Simulation summary

compound  space group  case  functional  remark  formation energy [eV]
Sc5AsSe4  Immm  neutral Sc vacancy (V(Sc)) (site 2 of 3), pure-element reservoirs, 30-atom supercell  hybrid DFT (HSE06)  doubtful: it includes the strain energy of another functional's geometry  0.0
InGa3Al4As8  C2  neutral antisite Ga on the Al sublattice (Ga(Al)) (site 3 of 3), pure-element reservoirs, 32-atom supercell  DFT (r2SCAN)  -  0.4
CoGa5  I4/mcm  neutral Ga vacancy (V(Ga)) (9-fold site), supercell of 24 atoms, under cobalt-rich conditions  PET-OMat-S (machine-learned potential)  -  0.4
Ba6ZrS8  Fm-3m  neutral S vacancy (V(S)) (5-fold site), pure-element reservoirs, 30-atom supercell  SevenNet-l3i5 (machine-learned potential)  -  3.1
Mg4CdZn3O8  P3m1  neutral O vacancy (V(O)) (site 2 of 8), pure-element reservoirs, 48-atom supercell  DFT-LDA  doubtful: it includes the strain energy of another functional's geometry  4.9
YPd9In2  P4/mmm  neutral O interstitial (O(i)), pure-element reservoirs, 24-atom supercell  DFT (PBEsol)  -  -0.6
Sr2CaNbO6  P21/c  neutral Nb vacancy (V(Nb)), pure-element reservoirs, 40-atom supercell  SevenNet-0 (machine-learned potential)  -  11.2
Pt7PdGe3Si5  Pm  neutral Pt vacancy (next to 4 Ge, 4 Pt and 2 Si), 32-atom cell, from the pure elements  DFT (r2SCAN)  -  1.1
Rb2Cd5As4  Cmcm  neutral Cd vacancy (V(Cd)) (site 1 of 3), pure-element reservoirs, 44-atom supercell  r2SCAN+D4  doubtful: it includes the strain energy of another functional's geometry  1.8
ZrTi3Ge2  I4mm  neutral Zr vacancy (V(Zr)), pure-element reservoirs, 30-atom supercell  vdW-DF3-opt1  doubtful: it includes the strain energy of another functional's geometry  4.0
HfZrV4  F-43m  neutral Hf vacancy (Vac(Hf)), pure-element reservoirs, 24-atom supercell  hybrid DFT (HSE06)  doubtful: it includes the strain energy of another functional's geometry  1.8
ZrAuCu4  F-43m  neutral antisite Cu on the Au sublattice (Cu(Au)), pure-element reservoirs, 24-atom supercell  PET-OMAD-S (machine-learned potential)  -  1.0
Ba5Bi2P  P-1  neutral Bi-on-P antisite, 32-atom cell, from the pure elements  hybrid DFT (HSE06)  doubtful: it includes the strain energy of another functional's geometry  0.5
Mo2SeTe3  -  neutral Te vacancy (V(Te)) (site 1 of 3) in a sheet, pure-element reservoirs, 36-atom supercell  hybrid DFT (HSE06)  doubtful: it includes the strain energy of another functional's geometry  2.5
Cd3Zn4Te7  R3m  neutral Te vacancy (V(Te)) (site 6 of 7), pure-element reservoirs, 42-atom supercell  DFT (r2SCAN)  -  2.7
IrNi3Si4  R3  neutral Ni vacancy (V(Ni)), pure-element reservoirs, 32-atom supercell  hybrid DFT (HSE06)  doubtful: it includes the strain energy of another functional's geometry  1.2
NbIn  I4/mmm  neutral antisite Nb on the In sublattice (Nb(In)), supercell of 24 atoms, under niobium-rich conditions  PET-OMat-S (machine-learned potential)  -  0.7
MnPd2O6  P-31m  neutral O vacancy (V(O)), pure-element reservoirs, 27-atom supercell  r2SCAN+rVV10  -  2.2
Mg2FeGa3  P63/mmc  neutral H interstitial, 36-atom cell, from the pure elements  DFT (PBEsol)  -  -0.1
SnHfGe2O7  C2  neutral Ge vacancy (V(Ge)), pure-element reservoirs, 33-atom supercell  DFT (PBEsol)  doubtful: two programs disagree under PBEsol  3.1
Ge4Si5C3  P3m1  neutral C vacancy (V(C)) (site 2 of 3), pure-element reservoirs, 36-atom supercell  hybrid DFT (HSE06)  doubtful: it includes the strain energy of another functional's geometry  1.6
Ga5NAs4  Imm2  neutral Ga vacancy (V(Ga)) (next to 1 N), pure-element reservoirs, 30-atom supercell  PET-OMAD-S (machine-learned potential)  -  2.9
CaYNi2As2  P63/mmc  neutral Y vacancy (V(Y)), pure-element reservoirs, 36-atom supercell  mBEEF  doubtful: it includes the strain energy of another functional's geometry  5.0
Cd5ZnS6  R3  neutral Cd vacancy (V(Cd)) (site 3 of 3), pure-element reservoirs, 24-atom supercell  PET-OMat-S (machine-learned potential)  -  3.9
In4N3As  P3m1  neutral In vacancy (V(In)) (site 2 of 4), pure-element reservoirs, 32-atom supercell  DFT (r2SCAN)  doubtful  3.6
Ca2MnSbO6  C2/m  neutral H interstitial (H(i)), pure-element reservoirs, 40-atom supercell  DFT (r2SCAN)  not the ground state  3.4
Sr2Au4Ga3Al  P-4m2  neutral antisite Ga on the Au sublattice (Ga(Au)) (site 1 of 3), pure-element reservoirs, 30-atom supercell  hybrid DFT (HSE06)  doubtful: it includes the strain energy of another functional's geometry  0.1
CoTi2Si2  P4/mbm  neutral antisite Co on the Si sublattice (Co(Si)), pure-element reservoirs, 30-atom supercell  MACE-MPA-0 (machine-learned potential)  -  1.7
Ag3TiF7  R3m  neutral F self-interstitial (F(i)), pure-element reservoirs, 33-atom supercell  DFT (r2SCAN)  -  -1.0
RhTaO4  P2/c  neutral Cu interstitial (Cu(i)), pure-element reservoirs, 48-atom supercell  DFT (r2SCAN)  -  3.5
KSb2Se4  P-1  neutral Sb vacancy (V(Sb)) (3-fold site), pure-element reservoirs, 28-atom supercell  DFT (r2SCAN)  doubtful: it includes the strain energy of another functional's geometry  1.9
Ti6AuAs2  P31m  neutral Ti vacancy (V(Ti)) (6-fold site), pure-element reservoirs, 27-atom supercell  DFT (r2SCAN)  -  1.6